1. NpOSe [P4/nmm], +2.4% uniaxial strain along [100], other dimensions held: MACE-MPA-0 (machine-learned potential) strain energy 5.341 meV/atom, uniaxial stress (tension positive) 3.976 GPa
2. VWS₃Se [P3m1, #156]: HSE06+D3(BJ) atomic volume 17.1 Å^3/atom